Computed values

CuAu-I-type Ga2AsSb by DFT-PBE => lattice constant a 4.236 Å, c-axis length 5.987 Å, D_calc 5.196 g/cm3, mean nearest-neighbor separation 2.565 Å, distance from antimony to the closest atom in its first coordination shell 2.653 Å, maximum distance from Sb to its first-shell neighbors 2.653 Å
CoNiIn2 intermetallic (P4/mmm) by DFT-PBEsol (remark: without LO-TO splitting) => ω_max(Γ) 197 cm-1
Ni3Ag3Sn2 intermetallic (P4mm), at p = 10 GPa by DFT-PBEsol => density of states within about 0.2 eV of the Fermi energy 0.429 states/eV per atom
tin platinum sulfide SnPtS4 (P2/m), biaxial ε_∥ = +1%, (100) plane by PBE+D3(BJ) => lattice constant a 5.216 Å, b lattice parameter 3.668 Å, c-axis length 6.320 Å, D_calc 6.070 g/cm3, mean nearest-neighbor separation 2.437 Å, distance from platinum to the closest atom in its first coordination shell 2.410 Å
K3SbTe4 (R3c), -0.8% uniaxial deformation along [11-20] by DFT-PBE => cell volume per atom 41 A^3/atom
TiWS2Te2, 2D sheet by DFT-PBE => mean nearest-neighbor separation 2.522 Å, geometric thickness (center to center of the outermost atoms) 3.428 Å, lattice constant a 3.443 Å, b lattice parameter 5.999 Å, avg. NN distance at the Ti site (6 neighbors) 2.621 Å
bismuth niobium sulfide Bi2NbS3 (P-3m1), at p = 1 GPa by DFT (LDA) => cell volume per atom 21 A^3/atom
hafnium zirconium titanium nitride HfZr4TiN6 (Cm), biaxial ε_∥ = -2.4%, (100) plane by optB88-vdW => theoretical electronic band gap 0.0 eV
lithium palladium oxide Li2PdO2 (Immm), under biaxial strain of +3% in the (100) plane, other dimensions fixed by PET-OMat-S (machine-learned potential) => strain energy E_s 10.61 meV/atom, average in-plane stress (tensile positive) 4.968 GPa
MnFePtNi9 intermetallic (P4mm), shear strain of +4.5% between the [001] and [110] directions by SevenNet-0 (machine-learned potential) => strain energy E_s 6.365 meV/atom, stress in shear 3.979 GPa
Na3Ag2 intermetallic (P4/mmm) by DFT (LDA) => density of states within about 0.2 eV of the Fermi energy 0.272 states/eV per atom
iron lithium selenide Fe3Li3Se4 (Cm), biaxial ε_∥ = -1.5%, (001) plane by DFT-PBEsol => maximum distance from Fe to its first-shell neighbors 2.410 Å, out-of-plane strain normal to (001) 2.215 %
RbAgBr2 (P-3m1) by HSE03 => theoretical electronic band gap 3.3 eV
SnGeSiS6 (Cc), biaxial ε_∥ = -3%, (001) plane by DFT (r2SCAN) => cell volume per atom 24 A^3/atom
yttrium scandium nitride YSc4N5 (C2/m), biaxial ε_∥ = -4.5%, (010) plane by DFT-PBE => strain energy E_s 72.65 meV/atom, average in-plane stress (tensile positive) -22.43 GPa
MgCdTe2 (P4/mmm), -1.5% uniaxial strain along [001], other dimensions held by DFT (LDA) => density of states within about 0.2 eV of the Fermi energy 0.268 states/eV per atom, average Fermi velocity 4.869 10⁵ m/s, strain energy E_s 2.023 meV/atom, applied uniaxial stress (σ > 0 for tension) -1.714 GPa